DFT results

Ga5In2As5Sb2 [#160] by PBEsol => E_form -0.20 eV per atom
Al2GaBAs4 [#44] by PBEsol => V/N 20.4 Å3/atom
PbGe3C2 [#156] by RPA@r2SCAN => E_form 0.79 eV per atom
CoPt3Cu4 [C2/m] by SevenNet-l3i5 (machine-learned potential) => polycrystalline shear modulus in the Voigt-Reuss-Hill approximation 59.50 GPa, E_Hill 162.6 GPa, isotropic Poisson ratio (VRH) 0.366, speed of sound (longitudinal, polycrystalline) 4.489 km/s, transverse sound velocity vt of the polycrystalline aggregate 2.063 km/s, Debye temperature derived from elastic moduli 291.8 K
Ni5Ba6S15 [#155] by PBEsol => density of states within about 0.4 eV of the Fermi energy 0.606 states/eV per atom
Pt5NiAg4 [P4/mmm], on the lattice of Pt5NiZn4 by PBEsol => average nearest-neighbor distance 2.623 Å, mean distance d_avg of the 12 nearest atoms from the Ag site 2.727 Å
Nb3MoC4 [I4/mmm] by LDA => density of states within about 0.2 eV of the Fermi energy 0.418 states/eV per atom
Sn4CuPd5 [#123] by PET-OMat-S (machine-learned potential) (remark: without LO-TO splitting) => ω_max(Γ) 167 1/cm
In3Pt2 [#164] by PBEsol => elastic stiffness constant C33 226.2 GPa, elastic stiffness constant C44 47.52 GPa, isotropic Poisson ratio (VRH) 0.345, speed of sound (longitudinal, polycrystalline) 3.916 km/s, transverse sound velocity vt of the polycrystalline aggregate 1.904 km/s, Debye temperature derived from elastic moduli 235.3 K
Cd2Cu2Ba2S5 [#12] by r2SCAN => CBM effective mass 0.27 m0
Ru2Ir3Cr [#38] by r2SCAN => V/N 13.6 Å3/atom
HMnOI [#36] by PBEsol => net spin moment 0.00 μB per atom